First-principles data

ClIn (Cmcm, orthorhombic), -1.2% uniaxial strain along [010] | PBEsol | distance from In to its farthest first-shell neighbor 3.335 Å | mean transverse normal strain 0.334 %
AgIn (C2/m, monoclinic), -1.5% biaxial strain in the (001) plane | r2SCAN | distance from In to its farthest first-shell neighbor 3.055 Å | lattice strain perpendicular to the (001) planes 1.215 %
In2GaAlO6 (Cm), -2% uniaxial strain along [010] | PBEsol | distance from In to its farthest first-shell neighbor 2.307 Å | mean transverse normal strain 0.528 %
Al2GaIn2Sb5 (Imm2, orthorhombic) | PBE | distance from In to its farthest first-shell neighbor 2.864 Å
AlAs7In6 (Cm, monoclinic), +0.8% uniaxial strain along [100] | r2SCAN | distance from In to its farthest first-shell neighbor 2.660 Å | mean transverse normal strain -0.268 %
ordered In0.5Al0.5Bi (Pmmm, orthorhombic) | PBE | distance from In to its farthest first-shell neighbor 3.388 Å
ordered InP0.4As0.6 (Imm2, orthorhombic), +1% biaxial strain in the (010) plane | PBE | distance from In to its farthest first-shell neighbor 2.683 Å | lattice strain perpendicular to the (010) planes -0.653 %
B3InN3Sb (Pmm2, orthorhombic), at 4 GPa | PBE+D3(BJ) | distance from In to its farthest first-shell neighbor 2.238 Å | volume change -16.49 %